With r2SCAN meta-GGA, we obtain for an In atom (bonded to 5 O at 2.14 to 2.20 Å) in amorphous InGaZnO4 (cooled at 270 K/ps) (defect-free, quenched sample 2) (remark: such values missed their lab check, which had only other elements; a learned potential made the glass) a C_Q (e²qQ/h) of ¹¹⁵In of 298 MHz and an asymmetry parameter of the nuclear quadrupole interaction of 0.47.